Simulation summary

Formula  Space group  Theory  DOS within ~0.4 eV of EF [states/eV per atom]  Spin polarization P close to the Fermi level [%]  Highest spin moment of any atom [μ_B]
CoNi3Al4  Cmmm  r²SCAN  0.378  -10.86  1.061